Calculated properties

IrSbAs(001) surface [P2₁/c], film thickness 8.8 Å
functional: DFT-r2SCAN
work function φ: 4.8 eV

Ru₆CoCuAl₈ [P4/mmm]
functional: DFT-r2SCAN
remark: doubtful
electronic density of states near the Fermi level (within about 0.4 eV): 0.532 states/eV per atom

VWCr₂ [P4/mmm], Ta substituting for W, sublattice concentration 1/8
functional: DFT-PBEsol
electronic density of states near the Fermi level (within about 0.4 eV): 0.637 states/eV per atom

Co₃Cu₄(100) surface [I4mm], film thickness 6.2 Å
functional: r2SCAN+rVV10
electronic density of states near the Fermi level (within about 0.2 eV): 0.592 states/eV per atom
spin polarization around the Fermi energy: -50.88 %
maximum spin magnetic moment on a single atom: 2.084 μ_B

Cu₃AsS₄ [P4̄3m], Te substituting for S, sublattice concentration 1/16
functional: DFT-HSE06
remark: doubtful: it includes the strain energy of another functional's geometry
ΔE_sub: 0.7 eV

K₃CrH₆ [Fm3̄m], neutral native Cr interstitial, 40 atoms per supercell, pure elements as reference
functional: DFT-HSE06
remark: doubtful: it includes the strain energy of another functional's geometry
energy of formation: 3.0 eV

Mn2Fe3Al4, (10-10) film, about 14 Å thick (on the ordered crystal's own axes)
functional: DFT-PBEsol
work function φ: 4.2 eV

Sc₅GeTe₄(100) surface [I4/m], film thickness 4.6 Å
functional: DFT-PBEsol
electronic density of states near the Fermi level (within about 0.2 eV): 0.815 states/eV per atom